Calculated properties

SnAg2Cs2S4 (space group Pccm, No. 49), element: Ag, temperature: 600, vacancies: 0 | PET-MAD corrected by r2SCAN, by classical dynamics (remark: the mean slope of a curved Arrhenius plot) | activation energy of Ag's diffusion in the perfect crystal, in dynamics under a potential corrected by DFT 0.18 eV